A two-dimensional (2D) nanosheet of ordered W0.5Mo0.5O3 (isotropic in-plane strain of -2%) was studied in DFT (LDA) (remark: doubtful), where its electron affinity equals 8.83 eV.
Within DFT-PBEsol, a two-dimensional (2D) nanosheet of Sb2 Se1 Te2 is found to have an electron affinity of 4.37 eV.
Within rev-vdW-DF2, a two-dimensional (2D) nanosheet of Pt1 Se4 Sn1 (isotropic in-plane strain of +2.4%) is found to have an electron affinity of 4.86 eV.
Within revPBE, a two-dimensional (2D) nanosheet of Ga1 In1 Se1 Te1 (remark: doubtful) is found to have an electron affinity of 3.43 eV.
Within HSE06@PBE, a two-dimensional (2D) nanosheet of ZrS2 (zirconium disulfide) (uniaxially strained in-plane by +4.8%, normal to a shortest lattice vector, remaining dimensions unchanged) is found to have an electron affinity of 4.73 eV.
A two-dimensional (2D) nanosheet of ordered W0.5Mo0.5Te2 was studied in DFT-r2SCAN, where its electron affinity equals 3.86 eV.
A two-dimensional (2D) nanosheet of In1 Sb1 Se2 Te1 was studied in DFT-PBE (remark: doubtful), where its electron affinity equals 4.96 eV.
A two-dimensional (2D) nanosheet of Mo1 S1 Se1 was studied in DFT-PBEsol (remark: doubtful), where its electron affinity equals 3.64 eV.
A two-dimensional (2D) nanosheet of S4 Sn1 Ti1 (isotropic in-plane strain of +1.2%) was studied in DFT-r2SCAN, where its electron affinity equals 6.43 eV.
A two-dimensional (2D) nanosheet of BiOI (bismuth oxide iodide) (uniaxial Δa/a0 = +1%, with a the shortest lattice vector) was studied in LAK, where its electron affinity equals 4.31 eV.
A two-dimensional (2D) nanosheet of ordered Cd0.5Zn0.5Br2 was studied in PBE+D3, where its electron affinity equals 3.87 eV.
Within rSCAN, a two-dimensional (2D) nanosheet of VSe2 (vanadium diselenide) is found to have an electron affinity of 5.31 eV.
Within DFT-PBE, a sheet of SnSe2 is found to have an electron affinity of 5.26 eV.
Within MS2, a two-dimensional (2D) nanosheet of Ga1 In3 S1 Se3 (remark: doubtful) is found to have an electron affinity of 4.38 eV.
A two-dimensional (2D) nanosheet of CrBr3 (chromium tribromide) was studied in HSEsol, where its electron affinity equals 4.30 eV.
A two-dimensional (2D) nanosheet of Bi1 Sc5 Se2 Te7 was studied in BLYP (remark: doubtful), where its electron affinity equals 4.57 eV.
A two-dimensional (2D) nanosheet of As1 Cd2 Cl1 was studied in rSCAN (remark: doubtful), where its electron affinity equals 4.49 eV.
A sheet of Ba3SnO4 (on the lattice of Sr3SnO4) was studied in DFT-HSE06 (remark: doubtful), where its electron affinity equals 2.72 eV.
Within DFT-PBE, a two-dimensional (2D) nanosheet of Cr1 P1 Se4 (isotropic in-plane strain of +6%) is found to have an electron affinity of 5.19 eV.
A two-dimensional (2D) nanosheet of MoS3 (molybdenum trisulfide) (isotropic in-plane strain of +0.5%) was studied in DFT-PBEsol, where its electron affinity equals 5.56 eV.
Within TPSS, a two-dimensional (2D) nanosheet of NiBr2 (nickel(II) bromide) is found to have an electron affinity of 5.10 eV.
Within DFT-PBEsol, a two-dimensional (2D) nanosheet of PbO (lead(II) oxide) (isotropic in-plane strain of +0.75%) is found to have an electron affinity of 2.11 eV.
A two-dimensional (2D) nanosheet of Pt2 S2 Se1 Sn1 Te3 was studied in DFT-PBEsol (remark: doubtful), where its electron affinity equals 4.17 eV.
Within PBE+U, a two-dimensional (2D) nanosheet of Cl4 Hg1 Ni1 is found to have an electron affinity of 4.92 eV.
Within optB86b-vdW, a two-dimensional (2D) nanosheet of S6 Ti2 Zr1 is found to have an electron affinity of 5.78 eV.
Within HSE06@PBE, a two-dimensional (2D) nanosheet of ordered PtSe0.25S1.75 (isotropic in-plane strain of +1%) (remark: doubtful) is found to have an electron affinity of 4.47 eV.
Within DFT-PBEsol, a two-dimensional (2D) nanosheet of CrSBr (chromium sulfide bromide) is found to have an electron affinity of 5.28 eV.
Within revPBE+D3, a two-dimensional (2D) nanosheet of Bi1 In1 Se2 Te1 (isotropic in-plane strain of +1%) (remark: doubtful) is found to have an electron affinity of 4.79 eV.
A two-dimensional (2D) nanosheet of Bi1 Sb1 Sn1 Te4 was studied in PBEsol+SOC, where its electron affinity equals 4.76 eV.
A sheet of Sb2Se2Te was studied in rev-vdW-DF2 (remark: doubtful), where its electron affinity equals 3.53 eV.
A two-dimensional (2D) nanosheet of Sb2S3 (antimony sulfide) was studied in DFT-PBE, where its electron affinity equals 4.40 eV.
Within r2SCAN+rVV10, a two-dimensional (2D) nanosheet of ordered GaSe0.5S0.5 (remark: doubtful) is found to have an electron affinity of 3.72 eV.